{"compound": "InGa2PSb2 (010) surface", "space_group": "Cm", "system": "8.5 Å film", "method": "r²SCAN", "surface formation energy [J m⁻²]": 0.5}
{"compound": "Ba5Bi3", "space_group": "P6_3/mcm", "system": "La on the Ba site (LaBa) (14-fold site), 1 in 20", "method": "mTASK", "electronic DOS in a window of about ±0.4 eV centered on the Fermi energy [states/eV per atom]": 0.282}
{"compound": "RbLi2AcSb2", "space_group": "C2/m", "method": "DD-r²SCANH", "computed band gap Eg [eV]": 1.6}
{"compound": "YZnSn", "space_group": "P6_3/mmc", "system": "Lu on the Y site (LuY) (next to 6 Zn), 1 in 12", "method": "r²SCAN", "cell parameter a [Å]": 4.447, "unit-cell parameter c [Å]": 16.15, "⟨d⟩ from the doped site to its 6 NNs [Å]": 2.908, "ΔV_atom/V_atom [%]": -0.440}
{"compound": "pyrite-type MgO2", "system": "Br on the Mg site (BrMg), 1 in 8", "method": "GGA-PBEsol", "substitution energy [eV]": 9.1}
{"compound": "Sr3Ta2O8", "space_group": "R-3m", "method": "GW (G0W0 from HSE06)", "strong-absorption onset (α = 10 μm⁻¹) [eV]": 7.548, "optical reflectivity at a wavelength of 589 nm [%]": 8.619, "index of refraction at 589 nm": 1.831, "imaginary part of the refractive index at 589 nm": 0.000, "index of refraction at 193 nm": 2.185, "imaginary part of the refractive index at 193 nm": 0.000}
{"compound": "BaPtGa (001) surface", "space_group": "P2_13", "system": "10.2 Å film", "method": "GGA-PBEsol", "surface formation energy [J m⁻²]": 0.8}
{"compound": "TeSe", "space_group": "P212121", "system": "(010) surface, 9.9 Å film", "method": "r²SCAN", "remark": "doubtful: it includes the strain energy of another functional's geometry", "surface formation energy [J m⁻²]": 0.2}
{"compound": "CaLaCo4Ge4", "space_group": "P4/mmm", "system": "Zr on the La site (ZrLa), 1 in 4", "method": "HSE", "electronic DOS in a window of about ±0.4 eV centered on the Fermi energy [states/eV per atom]": 0.302}
{"compound": "SrNiAl2", "space_group": "R-3m", "method": "HSE", "electronic DOS in a window of about ±0.4 eV centered on the Fermi energy [states/eV per atom]": 0.559}
{"compound": "EuAg5", "space_group": "P6/mmm", "system": "La on the Eu site (LaEu), 1 in 6", "method": "GGA-PBEsol", "substitution energy [eV]": 0.1}
{"compound": "Ni7Si", "space_group": "Fm-3m", "system": "neutral C interstitial (C_i), 32-atom cell", "method": "LDA", "electronic DOS in a window of about ±0.4 eV centered on the Fermi energy [states/eV per atom]": 1.303, "spin polarization P close to the Fermi level [%]": -17.81, "largest local magnetic moment (spin contribution) [Bohr magnetons]": 0.374}